First-principles data

ScTe4 (space group P4/mcc); r2SCAN+rVV10; enthalpy of formation: -0.65 eV/atom
NiPdTe (space group P4/nmm, No. 129); DFT (r2SCAN); enthalpy of formation: -0.17 eV/atom
D022 VNi3 (space group I4/mmm); revTPSS; enthalpy of formation: -0.26 eV/atom
MgHgSeS (space group P3m1, No. 156); r2SCAN+rVV10; enthalpy of formation: -0.84 eV/atom
Mg₃₀CdZnO₃₂ (space group P4/mmm, No. 123); r2SCANh; enthalpy of formation: -2.88 eV/atom
Heusler ScPd₂Sn (space group Fm-3m, No. 225); DFT (r2SCAN); enthalpy of formation: -0.89 eV/atom
LiSc5In3 (space group P63/mcm); DFT (r2SCAN); enthalpy of formation: -0.45 eV/atom
YAlTe₃ (space group Ama2, No. 40); r2SCAN+rVV10; enthalpy of formation: -1.07 eV/atom
FeBrCl (space group P6₃mc, No. 186); r2SCAN+rVV10; enthalpy of formation: -0.92 eV/atom
Cu₃VTe₂Se₂ (space group Cmm2, No. 35); r2SCAN+rVV10; enthalpy of formation: -0.41 eV/atom
Nd₂SnI₂ (space group R-3m, No. 166); DFT (r2SCAN); enthalpy of formation: -1.36 eV/atom
θ-CuAl2 (space group I4/mcm); DFT (r2SCAN); enthalpy of formation: -0.16 eV/atom; vs experimental value: formation enthalpy -9.75 kcal/mol, or -0.141 eV/atom (298 K)
PuPdSi₃ (space group I4mm, No. 107); DFT (r2SCAN); enthalpy of formation: -0.59 eV/atom
Y₅Al₂Te₂ (space group Cmce, No. 64); DFT (r2SCAN); enthalpy of formation: -0.96 eV/atom
TiMo₄ (space group R-3m, No. 166); DFT (r2SCAN); enthalpy of formation: -0.14 eV/atom
CaCeV₂O₈ (space group I-4m2, No. 119); hybrid DFT (HSE06); enthalpy of formation: -2.92 eV/atom